Calculated properties

crystal  symmetry  method  remark  formation energy [eV per atom]
NaSr<sub>3</sub>Sb<sub>2</sub>H  Immm  r2SCAN+D3(BJ)+SOC  doubtful: it includes the strain energy of another functional's geometry  -1.08